Q: What does r2SCAN+D4 give for tetragonal Hg₂Mg₂Sr [I4/mmm]?
A: The D(E) averaged from about 0.2 eV below to about 0.2 eV above EF is 0.521 states/eV per atom.

Q: What does SevenNet-l3i5 (machine-learned potential) give for monoclinic CuLiCe₂O₂S₂ [P2₁/m]?
A: The softest optical mode frequency at q = 0 (negative if unstable) is 60.69 cm-1.